Relaxed structures from a DFT study of an adatom of Ni on free-standing monolayer SnS (puckered)

They can include metastable forms and reference structures, such as a clean host or a free molecule. Learned potentials proposed many of the starting structures, and made any amorphous part.

A slab (NiS50Sn50, charge +1, net moment 1 μB), relaxed in HSE06:
101
Lattice="19.8228 0 0 0 22.1929 0 0 0 19" pbc="T T F"
Sn 0.074 4.515 7.923
Sn 15.785 4.515 7.924
Sn 7.929 4.427 8.014
Sn 3.997 4.459 8.026
Sn 11.862 4.459 8.026
Sn 0.019 8.93 7.99
Sn 3.983 8.878 8.038
Sn 7.929 8.914 8.032
Sn 11.876 8.879 8.038
Sn 15.84 8.93 7.99
Sn 0.007 13.313 8.032
Sn 15.853 13.313 8.032
Sn 0.005 17.733 8.028
Sn 3.989 17.695 8.038
Sn 7.93 17.651 8.02
Sn 11.871 17.696 8.038
Sn 15.855 17.733 8.028
Sn 0.06 22.149 8.045
Sn 3.998 22.145 8.005
Sn 11.862 22.145 8.005
Sn 15.798 22.148 8.044
Sn 7.929 22.155 8.024
Sn 3.959 13.299 8.053
Sn 7.93 13.264 8.084
Sn 11.9 13.299 8.053
S 17.841 2.807 8.247
S 17.841 7.196 8.336
S 17.841 20.422 8.285
S 5.945 2.707 8.423
S 9.914 2.707 8.423
S 1.991 2.752 8.41
S 13.867 2.752 8.411
S 1.959 7.12 8.401
S 13.9 7.12 8.401
S 5.965 7.17 8.431
S 9.894 7.17 8.432
S 1.977 11.559 8.439
S 13.882 11.559 8.439
S 17.841 11.567 8.403
S 5.966 15.911 8.432
S 9.893 15.911 8.432
S 1.97 15.997 8.445
S 13.889 15.997 8.445
S 17.841 16.002 8.433
S 2.034 20.383 8.385
S 5.959 20.42 8.418
S 9.899 20.42 8.418
S 13.825 20.382 8.385
S 5.905 11.526 8.46
S 9.954 11.526 8.46
S 3.971 0.477 10.529
S 7.929 0.471 10.549
S 11.888 0.477 10.53
S 7.929 4.91 10.541
S 15.956 4.923 10.499
S 19.726 4.923 10.499
S 15.876 9.356 10.528
S 19.806 9.356 10.528
S 3.994 18.168 10.548
S 7.929 18.169 10.54
S 11.865 18.168 10.549
S 0.185 0.345 10.583
S 15.672 0.344 10.582
S 3.988 4.985 10.557
S 11.871 4.985 10.557
S 3.91 9.281 10.585
S 11.949 9.281 10.585
S 7.93 9.378 10.574
S 7.93 13.699 10.611
S 3.946 13.774 10.584
S 11.914 13.774 10.584
S 15.865 13.768 10.562
S 19.817 13.768 10.562
S 15.879 18.274 10.563
S 19.804 18.273 10.563
Sn 17.841 3.046 10.745
Sn 17.842 19.935 10.791
Sn 2.023 2.216 10.934
Sn 5.963 2.197 10.943
Sn 9.896 2.197 10.943
Sn 13.836 2.215 10.934
Sn 2.107 6.783 10.916
Sn 13.752 6.782 10.916
Sn 17.841 6.854 10.858
Sn 17.841 11.126 10.929
Sn 5.954 19.898 10.942
Sn 9.905 19.898 10.943
Sn 2.008 20.005 10.935
Sn 13.852 20.006 10.935
Sn 5.997 6.672 10.957
Sn 9.862 6.672 10.957
Sn 1.967 11.089 10.958
Sn 5.933 11.074 10.98
Sn 9.926 11.074 10.98
Sn 13.892 11.089 10.958
Sn 1.983 15.511 10.968
Sn 5.952 15.492 10.966
Sn 9.907 15.492 10.966
Sn 13.876 15.512 10.968
Sn 17.841 15.505 10.955
Ni 17.84 0.435 11.077

A slab (NiS50Sn50), relaxed in HSE06:
101
Lattice="19.8228 0 0 0 22.1929 0 0 0 19" pbc="T T F"
Sn 3.945 4.403 8.047
Sn 7.929 4.415 8.027
Sn 11.912 4.404 8.045
Sn 0.016 4.473 8.028
Sn 15.841 4.475 8.025
Sn 7.929 8.849 7.989
Sn 0.009 8.878 7.997
Sn 3.982 8.869 7.987
Sn 11.875 8.871 7.985
Sn 15.85 8.879 7.996
Sn 0.002 13.306 7.996
Sn 3.967 13.295 7.987
Sn 7.929 13.29 7.977
Sn 11.891 13.295 7.986
Sn 15.857 13.305 7.996
Sn 0.012 17.744 8.033
Sn 3.978 17.717 8.009
Sn 7.93 17.702 7.992
Sn 11.883 17.717 8.009
Sn 15.848 17.744 8.032
Sn 7.93 22.185 8.045
Sn 3.961 22.175 8.059
Sn 11.899 22.177 8.058
Sn 15.882 22.13 8.182
Sn 19.801 22.129 8.19
S 5.941 2.687 8.433
S 9.918 2.687 8.432
S 1.994 7.145 8.392
S 5.945 7.118 8.388
S 9.913 7.119 8.387
S 13.864 7.148 8.389
S 17.841 7.138 8.39
S 1.975 11.563 8.375
S 5.944 11.552 8.368
S 9.914 11.552 8.368
S 13.884 11.562 8.373
S 17.841 11.567 8.378
S 1.998 15.983 8.397
S 5.962 15.962 8.368
S 9.899 15.962 8.368
S 13.861 15.982 8.396
S 17.841 16.019 8.409
S 17.841 20.283 8.399
S 2.007 20.405 8.433
S 13.854 20.408 8.432
S 5.95 20.45 8.423
S 9.911 20.452 8.422
S 1.949 2.684 8.466
S 13.909 2.685 8.464
S 17.839 2.789 8.47
S 7.929 4.919 10.543
S 15.839 4.985 10.549
S 7.929 9.345 10.506
S -0.001 9.357 10.517
S 3.968 9.355 10.509
S 11.891 9.357 10.507
S 15.859 9.357 10.516
S 0.002 13.773 10.52
S 3.974 13.757 10.512
S 7.93 13.751 10.5
S 11.885 13.755 10.511
S 15.857 13.772 10.519
S 4.009 18.164 10.525
S 7.931 18.179 10.516
S 11.854 18.168 10.525
S 3.964 0.481 10.585
S 7.93 0.476 10.568
S 11.897 0.483 10.583
S 3.964 4.929 10.559
S 11.895 4.929 10.557
S 0.016 4.981 10.552
S 0.047 18.178 10.576
S 15.811 18.176 10.575
S 0.152 0.293 10.725
S 15.718 0.303 10.716
Sn 2.022 6.71 10.919
Sn 5.955 6.661 10.915
Sn 9.904 6.661 10.914
Sn 13.834 6.713 10.916
Sn 17.84 6.736 10.917
Sn 1.991 11.094 10.897
Sn 5.956 11.091 10.893
Sn 9.902 11.092 10.892
Sn 13.867 11.094 10.896
Sn 17.841 11.1 10.899
Sn 2.001 15.5 10.914
Sn 5.954 15.499 10.894
Sn 9.905 15.497 10.894
Sn 13.858 15.499 10.913
Sn 17.841 15.495 10.921
Sn 17.84 19.798 10.926
Sn 5.955 19.904 10.931
Sn 9.905 19.906 10.93
Ni 17.847 0.203 10.967
Sn 2 2.218 10.988
Sn 5.957 2.207 10.955
Sn 9.903 2.208 10.954
Sn 13.861 2.221 10.985
Sn 17.834 2.669 11.023
Sn 2.009 19.951 10.963
Sn 13.85 19.952 10.961

A slab (NiS50Sn50, charge -1, net moment 1 μB), relaxed in r2SCAN+rVV10:
101
Lattice="19.7938 0 0 0 21.7673 0 0 0 19" pbc="T T F"
Ni 17.816 18.916 7.392
Sn 19.593 17.34 8.049
Sn 16.039 17.343 8.053
Sn 3.981 0.042 8.43
Sn 11.853 0.047 8.434
Sn 0.108 0.23 8.4
Sn 15.729 0.235 8.404
Sn 3.92 17.243 8.378
Sn 11.913 17.244 8.381
Sn 7.917 17.353 8.447
Sn 7.917 0.016 8.466
Sn 0.018 13.006 8.457
Sn 15.821 13.008 8.458
Sn 0.019 4.45 8.56
Sn 3.994 4.443 8.583
Sn 7.917 4.438 8.607
Sn 11.841 4.448 8.589
Sn 15.816 4.451 8.563
Sn 0.01 8.733 8.586
Sn 3.979 8.748 8.625
Sn 11.855 8.745 8.631
Sn 15.826 8.733 8.589
Sn 7.918 12.928 8.585
Sn 3.951 13.088 8.563
Sn 11.896 13.093 8.567
Sn 7.916 8.771 8.67
S 17.813 15.496 8.696
S 1.972 20.123 8.729
S 13.862 20.128 8.731
S 2.133 15.387 8.826
S 13.7 15.387 8.831
S 5.939 20.048 8.822
S 9.897 20.049 8.825
S 17.815 2.718 8.931
S 5.957 15.62 8.912
S 9.877 15.621 8.913
S 17.814 20.397 8.859
S 2.003 2.709 8.971
S 5.954 2.684 8.976
S 9.881 2.686 8.978
S 13.833 2.71 8.974
S 1.988 6.999 9.041
S 13.848 6.999 9.046
S 17.815 7.001 9.016
S 2.006 11.307 8.998
S 13.834 11.306 9.002
S 17.814 11.279 8.951
S 5.931 7.001 9.084
S 9.906 6.997 9.088
S 5.975 11.225 9.092
S 9.861 11.229 9.095
S 15.887 17.817 10.627
S 19.738 17.816 10.625
S 3.901 17.848 10.869
S 11.933 17.849 10.871
S 3.954 0.425 10.976
S 7.917 0.408 11.007
S 11.88 0.429 10.98
S 0.021 0.502 10.954
S 15.816 0.503 10.957
S 15.85 13.509 10.97
S 19.78 13.506 10.968
S 7.917 17.867 10.951
S -0.001 4.815 11.099
S 3.958 4.807 11.121
S 11.879 4.805 11.128
S 15.839 4.815 11.101
S 15.843 9.171 11.113
S 19.79 9.17 11.109
S 4.02 13.438 11.116
S 11.817 13.44 11.118
S 7.918 13.513 11.095
S 7.916 4.809 11.151
S 7.922 9.071 11.217
S 3.937 9.159 11.163
S 11.902 9.158 11.169
Sn 1.885 19.541 11.219
Sn 13.948 19.544 11.221
Sn 2.001 15.217 11.344
Sn 17.816 15.294 11.271
Sn 17.814 19.449 11.301
Sn 5.893 19.571 11.338
Sn 9.939 19.571 11.34
Sn 17.817 2.194 11.44
Sn 13.835 15.218 11.351
Sn 5.933 2.134 11.474
Sn 9.899 2.136 11.475
Sn 2.002 2.176 11.481
Sn 13.834 2.18 11.484
Sn 17.817 6.549 11.541
Sn 1.972 10.914 11.529
Sn 13.868 10.915 11.532
Sn 17.817 10.931 11.488
Sn 5.942 15.234 11.457
Sn 9.893 15.236 11.458
Sn 1.988 6.539 11.559
Sn 5.945 6.541 11.6
Sn 9.888 6.541 11.604
Sn 13.85 6.537 11.564
Sn 5.946 10.858 11.607
Sn 9.896 10.859 11.608

A slab (NiS50Sn50, charge -1, net moment 1 μB), relaxed in r2SCAN+rVV10:
101
Lattice="19.7938 0 0 0 21.7673 0 0 0 19" pbc="T T F"
Sn 7.898 13.027 7.386
Sn 11.896 13.02 7.416
Sn 7.922 17.335 7.391
Sn 3.955 17.421 7.445
Sn 11.872 17.373 7.43
Sn 7.934 0.026 7.534
Sn 3.895 8.657 7.545
Sn 7.913 8.701 7.489
Sn 11.914 8.702 7.493
Sn 3.922 13.061 7.453
Sn 15.867 13.076 7.512
Sn 19.784 13.09 7.53
Sn 11.888 0.007 7.587
Sn 3.926 4.367 7.638
Sn 7.925 4.392 7.565
Sn 11.928 4.383 7.634
Sn 15.879 8.666 7.584
Sn 19.778 8.651 7.606
Sn 15.821 17.459 7.585
Sn 19.765 17.536 7.63
Sn 3.98 21.751 7.594
Sn 15.828 0.058 7.699
Sn 0.013 21.754 7.678
Sn 15.974 4.184 7.823
S 9.908 11.281 7.833
S 5.98 15.596 7.804
S 9.901 15.614 7.814
Sn 19.685 4.171 7.879
S 1.95 11.342 7.943
S 5.889 11.318 7.852
S 13.904 11.329 7.909
S 13.853 15.658 7.866
S 1.935 15.758 7.925
S 5.977 20.04 7.926
S 9.901 20.045 7.914
S 5.954 2.664 8.017
S 9.91 2.674 8.013
S 5.912 6.974 7.972
S 9.915 6.992 7.954
S 13.886 6.966 7.995
S 17.831 11.342 7.974
S 17.816 15.746 7.994
S 2.088 19.933 7.974
S 13.824 20.024 8.016
S 1.936 6.909 8.06
S 17.831 6.948 8.121
S 1.99 2.604 8.173
S 13.872 2.622 8.173
S 17.798 20.114 8.158
S 17.823 2.391 8.568
S 7.925 13.44 9.901
S 11.873 13.476 9.928
S 7.944 17.772 9.919
S 3.949 9.189 10.045
S 7.904 9.203 9.994
S 11.884 9.203 10.001
S 3.949 13.545 9.967
S 15.835 13.541 10.035
S 4.088 17.716 9.961
S 11.809 17.752 9.956
S 4.09 0.417 10.132
S 7.945 0.433 10.068
S 11.789 0.42 10.125
S 7.929 4.869 10.085
S 11.873 4.864 10.144
S 0.013 9.196 10.115
S 15.839 9.201 10.093
S 0.009 13.556 10.05
S 15.732 17.777 10.116
S 0.465 0.189 10.194
S 3.981 4.832 10.156
S 19.787 17.931 10.174
S 15.569 0.244 10.252
S 15.807 4.895 10.272
Sn 5.948 15.258 10.35
S 19.789 4.801 10.355
Sn 5.933 10.944 10.395
Sn 13.848 10.939 10.448
Sn 9.894 10.956 10.377
Sn 9.889 15.181 10.354
Sn 1.995 15.302 10.449
Sn 13.847 15.277 10.41
Sn 5.974 19.476 10.434
Sn 9.883 19.507 10.422
Sn 6.01 2.173 10.533
Sn 9.87 2.187 10.529
Sn 5.946 6.589 10.511
Sn 9.902 6.605 10.496
Sn 13.845 6.631 10.543
Sn 1.988 10.935 10.477
Sn 17.821 10.927 10.503
Sn 17.809 15.273 10.505
Sn 13.775 19.495 10.535
Sn 2.033 19.59 10.542
Sn 1.973 6.54 10.605
Sn 2.14 2.13 10.688
Sn 13.752 2.11 10.679
Sn 17.813 6.564 10.668
Sn 17.757 19.668 10.697
Sn 17.344 1.937 11.165
Ni 18.768 21.762 11.614

A slab (NiS50Sn50, charge -2), relaxed in r2SCAN+rVV10:
101
Lattice="19.7938 0 0 0 21.7673 0 0 0 19" pbc="T T F"
Ni 17.808 18.933 7.254
Sn 16.127 17.229 7.595
Sn 19.486 17.226 7.591
Sn 3.904 17.159 8.232
Sn 11.933 17.157 8.233
Sn 0.086 0.314 8.295
Sn 15.747 0.314 8.296
Sn 3.971 0.1 8.364
Sn 7.917 0.053 8.417
Sn 11.862 0.102 8.366
Sn 0.021 12.988 8.396
Sn 15.809 12.985 8.397
Sn 7.918 17.325 8.352
S 17.806 15.328 8.451
Sn 0.027 4.516 8.621
Sn 15.805 4.516 8.622
Sn 7.916 12.849 8.643
Sn 3.951 13.063 8.578
Sn 11.879 13.06 8.58
S 1.968 20.194 8.551
S 13.864 20.195 8.554
Sn 4.002 4.515 8.678
Sn 7.916 4.511 8.719
Sn 11.831 4.516 8.679
Sn 0.017 8.762 8.675
Sn 15.815 8.762 8.676
S 2.21 15.249 8.741
S 13.621 15.243 8.746
S 5.932 20.082 8.702
S 9.902 20.082 8.703
S 17.814 20.481 8.654
Sn 3.993 8.773 8.759
Sn 7.916 8.796 8.823
Sn 11.838 8.773 8.761
S 5.973 15.592 8.834
S 9.861 15.591 8.834
S 17.813 2.79 8.933
S 5.959 2.741 9.025
S 9.873 2.742 9.026
S 2.011 2.768 8.993
S 13.821 2.769 8.994
S 2.024 11.276 9.046
S 13.805 11.272 9.049
S 17.813 11.265 8.951
S 17.813 7.03 9.104
S 1.993 7.028 9.165
S 5.924 7.006 9.248
S 9.907 7.006 9.249
S 13.839 7.029 9.166
S 9.824 11.148 9.23
S 6.005 11.151 9.227
S 15.904 17.759 10.237
S 19.719 17.758 10.232
S 3.872 17.843 10.692
S 11.962 17.841 10.693
S 7.917 17.886 10.836
S 3.942 0.401 10.923
S 11.89 0.403 10.925
S 0.016 0.492 10.86
S 15.817 0.492 10.862
S 15.849 13.534 10.89
S 19.775 13.539 10.888
S 7.916 0.374 10.968
Sn 17.81 15.397 11.033
Sn 17.814 19.361 11.014
Sn 1.791 19.464 10.995
Sn 14.04 19.465 10.998
S 4.044 13.441 11.13
S 11.785 13.437 11.133
S 7.916 13.553 11.117
S 3.943 4.796 11.23
S 11.889 4.797 11.231
S 15.841 4.821 11.169
S 19.786 4.82 11.168
S 15.847 9.218 11.191
S 19.779 9.219 11.189
Sn 5.859 19.565 11.202
Sn 9.975 19.564 11.203
S 7.915 4.802 11.278
S 3.922 9.182 11.301
S 11.908 9.18 11.302
Sn 1.997 15.228 11.253
Sn 13.833 15.222 11.257
Sn 17.814 2.149 11.412
S 7.914 9.033 11.387
Sn 5.934 15.278 11.392
Sn 9.897 15.278 11.393
Sn 1.988 2.136 11.471
Sn 5.921 2.085 11.483
Sn 9.911 2.086 11.484
Sn 13.845 2.137 11.472
Sn 17.813 11.008 11.498
Sn 17.813 6.552 11.616
Sn 1.96 10.97 11.579
Sn 13.87 10.967 11.581
Sn 1.982 6.528 11.667
Sn 5.941 6.526 11.745
Sn 9.89 6.526 11.746
Sn 13.85 6.529 11.668
Sn 5.946 10.853 11.735
Sn 9.883 10.85 11.738

A slab (NiS50Sn50, charge -2, net moment 2 μB), relaxed in r2SCAN+rVV10:
101
Lattice="19.7938 0 0 0 21.7673 0 0 0 19" pbc="T T F"
Sn 15.84 4.33 7.416
Sn 19.774 4.345 7.427
Sn 3.954 4.387 7.432
Sn 7.938 4.377 7.412
Sn 11.898 4.376 7.416
Sn 7.917 8.729 7.437
Sn 11.866 8.721 7.423
Sn 15.883 21.642 7.413
Sn 19.717 21.659 7.436
Sn 3.947 8.781 7.504
Sn 15.841 8.774 7.483
Sn 19.787 8.795 7.53
Sn 7.927 21.732 7.529
Sn 11.929 21.673 7.53
Sn 3.969 21.75 7.468
Sn 7.907 13.111 7.618
Sn 11.859 13.116 7.603
Sn 19.759 17.314 7.584
S 17.789 19.967 7.603
Sn 3.959 13.105 7.732
Sn 15.797 13.087 7.681
Sn 7.872 17.392 7.714
Sn 11.947 17.397 7.719
S 9.92 2.637 7.835
S 1.981 2.661 7.843
S 5.937 2.652 7.849
S 9.883 6.94 7.8
S 5.922 7.011 7.842
S 13.873 7.018 7.832
Sn 0.007 13.151 7.78
Sn 3.849 17.381 7.811
Sn 15.995 17.484 7.84
S 13.855 2.641 7.852
S 17.812 2.605 7.851
S 1.97 7.032 7.881
S 17.813 7.034 7.88
S 5.97 11.324 7.943
S 13.781 11.305 7.917
S 9.883 11.375 7.95
S 13.88 19.927 8.028
S 2.026 20.048 7.975
S 5.944 20.029 8.014
S 9.901 20.006 8.011
S 1.971 11.349 8.06
S 17.82 11.373 8.054
S 9.887 15.696 8.124
S 5.882 15.679 8.195
S 13.915 15.696 8.181
S 17.883 15.669 8.323
S 1.883 15.704 8.418
S 3.96 4.84 9.949
S 7.916 4.82 9.925
S 11.883 4.842 9.927
S 15.832 4.823 9.928
S 19.785 4.823 9.946
S 7.93 9.092 9.948
S 11.837 9.075 9.935
S 15.85 0.411 9.959
S 19.778 0.444 9.973
S 3.961 0.533 9.967
S 7.936 0.54 10.016
S 11.901 0.484 10.012
S 3.973 9.144 10.033
S 15.804 9.155 10.012
S 19.766 18.336 9.976
S 19.783 9.133 10.065
S 11.84 13.458 10.145
S 15.675 13.246 10.2
S 7.92 13.46 10.165
S 7.916 17.91 10.215
S 11.889 17.906 10.23
Sn 9.905 6.603 10.341
S 0.002 13.317 10.347
S 4.06 13.27 10.25
S 3.948 17.984 10.285
Sn 17.798 2.114 10.39
Sn 1.912 2.21 10.366
Sn 13.936 2.175 10.376
Sn 5.947 2.281 10.379
Sn 9.938 2.261 10.371
Sn 17.804 6.539 10.392
Sn 1.968 6.554 10.395
Sn 5.951 6.577 10.37
Sn 13.855 6.565 10.362
S 15.823 17.833 10.382
Sn 9.888 10.777 10.452
Sn 5.892 10.946 10.485
Sn 13.863 10.933 10.46
Sn 2.042 19.873 10.541
Sn 1.974 10.874 10.571
Sn 17.79 10.855 10.559
Sn 9.885 15.19 10.618
Sn 9.915 19.633 10.555
Sn 5.946 19.671 10.564
Sn 13.913 19.664 10.586
Sn 5.866 15.093 10.685
Sn 13.882 15.104 10.666
Sn 17.968 15.217 10.908
Sn 1.562 15.355 10.976
Ni 19.522 16.987 11.588
Sn 17.827 18.987 11.564

A slab (NiS50Sn50, charge -2), relaxed in r2SCAN+rVV10:
101
Lattice="19.7938 0 0 0 21.7673 0 0 0 19" pbc="T T F"
Sn 19.736 21.643 7.322
Sn 4.035 21.761 7.348
Sn 19.784 4.332 7.394
Sn 3.977 4.354 7.408
Sn 7.966 4.366 7.428
Sn 15.845 4.35 7.433
Sn 19.704 17.331 7.424
Sn 15.887 21.624 7.385
Sn 11.903 4.387 7.463
Sn 7.875 8.731 7.527
Sn 11.819 8.729 7.488
Sn 0.001 8.776 7.525
Sn 3.95 8.77 7.537
Sn 15.825 8.767 7.524
S 17.798 19.967 7.5
Sn 7.998 21.721 7.504
Sn 3.92 17.424 7.611
Sn 11.996 21.648 7.557
Sn 15.721 12.967 7.7
Sn 11.829 13.063 7.678
Sn 19.712 13.127 7.703
Sn 3.888 13.21 7.731
Sn 7.873 13.156 7.706
Sn 7.977 17.39 7.661
S 1.992 2.637 7.779
S 5.966 2.627 7.821
S 17.812 2.606 7.816
Sn 12.026 17.35 7.779
Sn 16.023 17.408 7.828
S 2.093 20.054 7.802
S 9.949 2.622 7.862
S 13.858 2.668 7.878
S 9.787 6.944 7.873
S 1.989 7.017 7.875
S 5.914 6.99 7.891
S 13.84 7.022 7.885
S 17.825 7.033 7.89
S 6.003 20.015 7.919
S 13.7 11.176 7.961
S 17.789 11.297 8.037
S 1.974 11.399 8.039
S 9.838 11.363 8.043
S 1.921 15.69 8.038
S 9.97 19.984 8.009
S 5.879 11.45 8.085
S 5.953 15.701 8.099
S 13.925 19.896 8.066
S 9.946 15.668 8.164
S 13.977 15.627 8.258
S 17.895 15.66 8.309
S 0.076 18.297 9.786
S 0.005 0.384 9.869
S 15.882 0.396 9.938
S 3.99 0.496 9.856
S 0.009 4.79 9.916
S 3.953 4.775 9.933
S 7.901 4.755 9.95
S 7.958 0.495 9.997
S 11.94 0.464 10.04
S 11.871 4.845 9.981
S 15.848 4.827 9.95
S 11.737 8.992 10.003
S 0.023 9.129 10.058
S 3.949 9.133 10.066
S 7.851 9.133 10.062
S 15.823 9.118 10.062
S 3.975 17.926 10.102
S 15.593 13.005 10.219
S 11.855 13.428 10.218
S 19.774 13.391 10.239
S 7.877 13.541 10.24
S 7.954 17.909 10.164
Sn 1.935 2.139 10.296
Sn 17.85 2.074 10.347
Sn 5.959 2.235 10.348
S 3.838 13.673 10.279
S 11.959 17.893 10.279
Sn 9.951 2.223 10.391
Sn 13.977 2.155 10.394
Sn 1.975 6.509 10.385
Sn 5.936 6.48 10.404
Sn 17.832 6.516 10.399
Sn 9.902 6.572 10.407
Sn 13.863 6.567 10.408
S 15.927 17.815 10.392
Sn 2.042 19.833 10.374
Sn 9.892 10.785 10.536
Sn 1.943 10.894 10.542
Sn 13.864 10.892 10.531
Sn 5.949 19.649 10.462
Sn 17.795 10.85 10.555
Sn 5.901 10.854 10.561
Sn 1.705 15.299 10.572
Sn 5.889 15.337 10.628
Sn 9.974 19.619 10.553
Sn 14.009 19.651 10.622
Sn 13.989 15.014 10.736
Sn 9.915 15.191 10.668
Sn 17.831 15.326 10.99
Ni 19.714 16.876 11.386
Sn 17.995 18.655 11.678

A slab (NiS50Sn50, charge -2, net moment 2 μB), relaxed in r2SCAN+rVV10:
101
Lattice="19.7938 0 0 0 21.7673 0 0 0 19" pbc="T T F"
Ni 17.81 19.002 7.342
Sn 16.112 17.37 8.026
Sn 19.514 17.368 8.02
Sn 0.071 0.195 8.408
Sn 15.766 0.199 8.41
Sn 3.9 17.235 8.408
Sn 11.936 17.234 8.408
Sn 3.952 0.031 8.467
Sn 7.918 0.015 8.505
Sn 11.882 0.037 8.47
Sn 0.001 13.027 8.48
Sn 15.835 13.028 8.48
Sn 7.918 17.35 8.479
Sn 0.011 4.442 8.599
Sn 3.982 4.448 8.636
Sn 15.825 4.442 8.601
Sn 11.854 4.452 8.641
Sn 0.007 8.748 8.634
Sn 15.829 8.748 8.636
Sn 7.917 12.92 8.635
Sn 3.928 13.105 8.606
Sn 11.912 13.105 8.609
Sn 7.918 4.445 8.665
Sn 3.976 8.761 8.687
Sn 7.917 8.784 8.733
Sn 11.857 8.758 8.693
S 17.811 15.419 8.661
S 1.954 20.105 8.745
S 13.88 20.11 8.747
S 5.932 20.049 8.846
S 9.904 20.051 8.848
S 2.136 15.367 8.857
S 13.7 15.366 8.861
S 5.957 15.622 8.942
S 9.879 15.623 8.941
S 17.814 20.382 8.899
S 2 2.715 9.003
S 5.951 2.689 9.014
S 9.885 2.691 9.015
S 13.836 2.717 9.007
S 17.815 2.711 8.955
S 2.006 11.311 9.043
S 13.832 11.309 9.046
S 17.814 11.274 8.975
S 1.987 7.012 9.092
S 5.93 7.007 9.139
S 9.905 7.004 9.143
S 13.849 7.011 9.096
S 17.815 7.011 9.055
S 5.979 11.221 9.148
S 9.853 11.22 9.148
S 15.908 17.795 10.649
S 19.718 17.793 10.644
S 3.888 17.84 10.898
S 11.947 17.84 10.899
S 3.943 0.414 11.013
S 7.917 0.404 11.044
S 11.892 0.418 11.017
S 0.017 0.486 10.996
S 15.821 0.487 10.999
S 15.849 13.509 10.999
S 19.779 13.508 10.998
S 7.919 17.875 10.979
S 15.841 4.818 11.144
S 19.79 4.818 11.141
S 7.918 13.526 11.139
S 3.955 4.808 11.177
S 7.916 4.81 11.208
S 11.882 4.806 11.182
S 3.935 9.164 11.225
S 11.902 9.164 11.231
S 15.843 9.187 11.16
S 19.788 9.187 11.158
S 4.022 13.441 11.16
S 11.813 13.44 11.163
Sn 1.847 19.519 11.242
Sn 13.985 19.523 11.243
S 7.92 9.073 11.283
Sn 17.815 15.325 11.252
Sn 1.987 15.22 11.377
Sn 13.847 15.22 11.381
Sn 17.815 19.409 11.376
Sn 5.876 19.566 11.357
Sn 9.959 19.566 11.359
Sn 5.922 2.124 11.504
Sn 9.911 2.126 11.505
Sn 1.98 2.156 11.513
Sn 13.858 2.159 11.516
Sn 17.817 2.162 11.475
Sn 17.816 10.958 11.517
Sn 5.936 15.245 11.486
Sn 9.901 15.247 11.485
Sn 1.981 6.536 11.605
Sn 5.94 6.544 11.649
Sn 13.855 6.534 11.609
Sn 17.817 6.548 11.578
Sn 1.968 10.931 11.571
Sn 13.871 10.931 11.573
Sn 9.893 6.543 11.652
Sn 5.943 10.864 11.657
Sn 9.897 10.866 11.658

A slab (NiS50Sn50, charge -2, net moment 2 μB), relaxed in HSE06:
101
Lattice="19.8228 0 0 0 22.1929 0 0 0 19" pbc="T T F"
Sn 3.968 4.424 7.329
Sn 7.958 4.407 7.301
Sn 11.928 4.416 7.312
Sn 15.87 4.371 7.322
Sn 19.806 4.391 7.336
Sn 7.928 8.838 7.338
Sn 11.877 8.826 7.322
Sn 15.872 8.927 7.433
Sn 15.908 22.012 7.382
Sn 3.992 22.122 7.422
Sn 19.754 22.057 7.372
Sn 3.95 8.932 7.453
Sn 19.821 8.954 7.492
Sn 11.975 22.009 7.506
Sn 7.961 22.092 7.485
S 9.883 7.03 7.624
Sn 7.92 13.331 7.616
Sn 11.86 13.313 7.588
S 17.834 20.379 7.55
S 17.848 2.643 7.723
S 1.987 2.709 7.709
S 5.947 2.679 7.7
S 9.95 2.679 7.694
S 13.888 2.682 7.725
S 5.911 7.146 7.698
S 13.915 7.154 7.687
Sn 15.792 13.268 7.706
Sn 19.759 17.689 7.72
S 1.975 7.179 7.759
S 17.848 7.185 7.762
S 13.771 11.483 7.818
Sn 3.976 13.329 7.769
Sn 7.876 17.683 7.764
Sn 11.975 17.696 7.783
S 5.984 11.541 7.859
S 9.889 11.579 7.857
Sn -0.001 13.419 7.877
Sn 3.854 17.698 7.894
S 2.039 20.434 7.928
S 1.956 11.602 8.036
S 17.862 11.607 8.023
Sn 16.007 17.75 7.961
S 13.921 20.272 8.018
S 5.972 20.408 7.965
S 9.933 20.361 7.967
S 9.906 15.998 8.12
S 5.88 15.975 8.232
S 13.952 15.982 8.213
S 1.862 16.05 8.492
S 17.926 15.995 8.466
S 3.972 4.918 9.835
S 7.921 4.892 9.8
S 11.91 4.936 9.808
S 15.864 4.91 9.821
S 19.82 4.912 9.845
S 7.947 9.203 9.842
S 11.823 9.156 9.824
S 0.002 0.491 9.893
S 15.879 0.451 9.903
S 3.978 0.564 9.895
S 7.968 0.572 9.943
S 11.931 0.506 9.954
S 3.982 9.307 9.981
S 15.827 9.318 9.962
S 19.818 9.281 10.025
S 11.835 13.666 10.132
S 19.794 18.773 10.063
Sn 13.961 2.213 10.249
Sn 1.931 2.254 10.231
Sn 5.975 2.321 10.23
Sn 9.969 2.294 10.228
Sn 5.97 6.649 10.214
Sn 9.923 6.701 10.165
Sn 13.878 6.656 10.208
S 15.602 13.34 10.213
S 7.951 13.674 10.166
S 7.935 18.275 10.245
Sn 17.833 2.16 10.261
Sn 1.98 6.636 10.255
Sn 17.834 6.627 10.257
Sn 9.905 10.87 10.334
S 4.131 13.429 10.282
S 11.909 18.266 10.278
S 3.966 18.41 10.332
Sn 5.92 11.099 10.389
Sn 13.867 11.092 10.362
Sn 1.988 11.014 10.516
Sn 17.812 10.997 10.501
S 0.001 13.572 10.453
S 15.812 18.158 10.493
Sn 9.931 19.998 10.513
Sn 5.982 20.067 10.519
Sn 2.072 20.334 10.485
Sn 9.902 15.407 10.592
Sn 13.923 20.028 10.573
Sn 5.897 15.281 10.693
Sn 13.896 15.262 10.667
Sn 17.985 15.452 11.01
Sn 1.584 15.567 11.008
Ni 19.595 17.303 11.699
Sn 17.803 19.274 11.682
